{"formula": "MoCoCaSrO₆", "sg": "I4̄", "xc": "PBEsol+DMFT", "largest long-lived d-shell local moment in the paramagnetic state [μ_B]": 2.788, "instantaneous d-shell moment (maximum over sites) [μ_B]": 2.837}
{"formula": "Fe₂Sr₂NaN₃", "sg": "C2/c", "xc": "PBEsol+DMFT", "largest long-lived d-shell local moment in the paramagnetic state [μ_B]": 2.495, "instantaneous d-shell moment (maximum over sites) [μ_B]": 2.786}
{"formula": "BiRhBaO₆", "sg": "P3̄1c", "xc": "PBEsol+DMFT", "largest long-lived d-shell local moment in the paramagnetic state [μ_B]": 1.272, "instantaneous d-shell moment (maximum over sites) [μ_B]": 1.834}
{"formula": "MnMg₆As₂", "sg": "P6̄2m", "xc": "PBEsol+DMFT", "largest long-lived d-shell local moment in the paramagnetic state [μ_B]": 3.198, "instantaneous d-shell moment (maximum over sites) [μ_B]": 3.317}
{"formula": "NiPd₃Ir", "sg": "Cm", "xc": "PBEsol+DMFT", "largest long-lived d-shell local moment in the paramagnetic state [μ_B]": 0.299, "instantaneous d-shell moment (maximum over sites) [μ_B]": 1.053, "mass enhancement m*/m": 1.335}
{"formula": "Co", "sg": "R-3m", "xc": "PBEsol+DMFT", "largest long-lived d-shell local moment in the paramagnetic state [μ_B]": 0.665, "instantaneous d-shell moment (maximum over sites) [μ_B]": 1.592, "mass enhancement m*/m": 2.010}
{"formula": "D022 Pt₃V", "sg": "I4/mmm", "case": "(001) biaxial strain, ε = +1.2%", "xc": "PBEsol+DMFT", "largest long-lived d-shell local moment in the paramagnetic state [μ_B]": 0.610, "instantaneous d-shell moment (maximum over sites) [μ_B]": 1.955, "mass enhancement m*/m": 1.348}
{"formula": "cubic SnNb₃", "case": "-3% (110) biaxial strain, out-of-plane dimension fixed", "xc": "PBEsol+DMFT", "largest long-lived d-shell local moment in the paramagnetic state [μ_B]": 0.157, "instantaneous d-shell moment (maximum over sites) [μ_B]": 1.736, "mass enhancement m*/m": 1.119}